Calculated properties

We ran r²SCAN on TiHfCN in Pmm2, no. 25 and found that its lattice constant a is 3.154 angstrom, its length of lattice vector b is 4.428 angstrom and its unit-cell edge length c is 6.332 angstrom.

When Ga7AlP2Sb6 in Cm, no. 8 is calculated with r²SCAN, the lattice constant a is 7.324 angstrom, the length of lattice vector b is 4.229 angstrom and the unit-cell edge length c is 27.70 angstrom.

We ran r²SCAN on AuCu3In in Imma and found that its lattice constant a is 4.121 angstrom, its length of lattice vector b is 5.565 angstrom, its unit-cell edge length c is 12.78 angstrom, its density is 11.39 g/cm³, its nearest-neighbor distance averaged over all atoms is 2.576 angstrom and its min. internuclear distance is 2.470 angstrom.

We ran r²SCAN on Li substituting for Al in V3Al in Pm-3n (1 in 8) and found that its lattice constant a is 4.784 angstrom, its average nearest-neighbor distance at the 12-coordinate dopant site is 2.684 angstrom and its per-atom volume change ΔV/V0 is -0.134 %.

When a zinc substitutional on copper (6-fold site) in GdCuCd in P31m, no. 157 (on 1 of 9 sublattice sites) is calculated with GGA-PBEsol, the lattice constant a is 7.347 angstrom, the unit-cell edge length c is 3.956 angstrom, the average nearest-neighbor distance at the 6-coordinate dopant site is 2.721 angstrom and the per-atom volume change ΔV/V0 is 0.646 %.

When a gallium substitutional on aluminum (site 1 of 4) in In2Al4As3Sb3 in Cm, no. 8 (4.17% Ga doping) is calculated with HSE, the lattice constant a is 22.27 angstrom, the length of lattice vector b is 4.281 angstrom, the unit-cell edge length c is 7.417 angstrom, the average nearest-neighbor distance at the 4-coordinate dopant site is 2.576 angstrom and the per-atom volume change ΔV/V0 is -0.025 %.

We ran r²SCAN on ditungsten boride in I4/mcm, no. 140 and found that its lattice constant a is 5.565 angstrom, its unit-cell edge length c is 4.767 angstrom, its density is 17.03 g/cm³, its nearest-neighbor distance averaged over all atoms is 2.384 angstrom and its min. internuclear distance is 2.383 angstrom. As measured, it has a = 5.564, c = 4.74 Å (γ, tetragonal) and a density of 17.09 g/cm³ (tetragonal, theoretical density).

When In2GaAlP4 in Pm is calculated with r²SCAN, the lattice constant a is 6.976 angstrom, the length of lattice vector b is 4.013 angstrom and the unit-cell edge length c is 13.30 angstrom.